Calculated properties

rev-vdW-DF2 gives the band of the O-H stretch of hydrogen-bonded OH bonded to Si (one mode per cell) at the reacting site before the step O-Hf(OMe)3* → O-HfH(OMe)2* + H2C=O (earlier: Hf(OMe)4 monomer binds at O-H and loses OMe as MeOH) on alpha-cristobalite SiO₂ (101) surface carrying 4.9 × 10¹⁴ single silanols/cm² (A_cell = 1.6 nm²) (remark: not checked against measurements) an IR intensity per cell with the field normal to the surface of 250 km/mol.

LAK on r²SCAN geometries gives an O atom (bonded to 4 In; 2.81 Å from the defect) at interstitial H (charge -1; as H on metal; nearest metals In at 1.8 Å, In at 2.3 Å, In at 2.4 Å, In at 3.6 Å and In at 3.7 Å) in amorphous indium zinc oxide with an atomic In:Zn ratio of 5:1 (remark: such values missed their lab check; a learned potential made the glass; usually not the lowest form at this charge; includes a lasting rearrangement of the glass) a ¹⁷O NMR quadrupolar coupling parameter C_Q of 1.66 MHz.

LAK on r²SCAN+rVV10 geometries predicts that 2H-MoSe₂ (space group P63/mmc) with Br replacing 1% of the Se atoms (3.2×10²⁰ cm⁻³) (bulk layered structure, periodically repeated neutral impurities, r2SCAN+rVV10 lattice of the pure host, spin-orbit coupling not included) (remark: not checked against measurements; its carriers are neither clearly free nor bound) has an energy of the electron valley a fraction 0.25 from K toward H, referenced to the CBM, undoped host of 0.172 eV, a valence-band maximum minus the K valence-valley energy, undoped host of 0.315 eV and a variation with doping of the valence-band valley depth at K below the VB maximum of -0.007 eV.

PW6B95-D3(BJ)//ωB97X-D3(BJ) predicts that the gas-phase reaction Ta(CH₃)Cl₂I₂ + HI → TaCl₂I₃ + CH₄ (remark: the same calculation in ωB97M-V missed its lab check on transition metals' reaction enthalpies) has an enthalpy of reaction at 298 K of -133.5 kJ/mol.